Compound; Space group; Functional; Result; lab value
cubic potassium iodate; P2_13, No. 198; HSE; theoretical band gap 5.46 eV; KIO3 (P1): optical gap = 4.02 eV (single crystal, 298 K, optical absorption edge)
ThCl2F2; R-3m; r²SCAN+rVV10; net magnetization 0.00 Bohr magnetons per atom; -
orthorhombic strontium aluminate; Pnma, No. 62; r²SCAN; "self-trapped hole (STH) binding energy 0.71 eV; self-trapped hole level depth 2.01 eV"; -
TiNbMoB6; P-6m2; GGA-PBEsol; formation energy from the elements -0.77 eV/atom; -
cubic Cu4TiTe4; P-43m, No. 215; r²SCAN+rVV10; net magnetization 0.00 Bohr magnetons per atom; -
orthorhombic NiGeTe; Pca2_1, No. 29; r²SCAN; "mass per unit volume 7.71 g/cm³; energy above the lowest-energy combination of other phases 82 meV per atom; cohesive energy Ec 3.73 eV/atom; density of states at the Fermi level 0.17 per eV per atom"; -
antiferrodistortive strontium titanium oxide; -; r²SCAN; ion-clamped dielectric constant (r²SCAN) 5.65; SrTiO3 (Pm-3m): electronic permittivity = 6.1 (from refractive index squared)
rhombohedral Na3VO3S; R3c, No. 161; r²SCAN; formation energy from the elements -2.10 eV/atom; -